First-principles data

According to GGA-PBEsol, ZnRuPd<sub>6</sub> (space group P4/mmm) has a computed VBM–CBM gap of 0.00 eV.
At the GGA-PBEsol level, Ge<sub>4</sub>Sn<sub>2</sub>SeTe<sub>5</sub> (space group P3m1) shows a computed VBM–CBM gap of 0.34 eV.
According to HSE, AuInGeSe2S2 (space group C2) (+1.6% uniaxial strain along [100], other dimensions held) has a computed VBM–CBM gap of 1.74 eV.
At the r²SCAN level, AlCrNi2C (space group P4/mmm) shows a computed VBM–CBM gap of 0.00 eV.
According to BEEF-vdW, Mg<sub>2</sub>CrTaN<sub>4</sub> (space group P2/m) (remark: doubtful: the gap is so narrow that the bands may be crossed or inverted) has a computed VBM–CBM gap of 0.14 eV.
According to HISS, Ti2TaV3C4 (space group P-3m1) (at 16 GPa) (remark: doubtful: the cell isn't fully relaxed) has a computed VBM–CBM gap of 0.00 eV.
At the HSE level, Y2Ni3SnGe4 (space group P-4m2) shows a computed VBM–CBM gap of 0.00 eV.
According to HSE, La<sub>2</sub>Rh<sub>4</sub>CuBi<sub>3</sub> (space group P-4m2) has a computed VBM–CBM gap of 0.00 eV.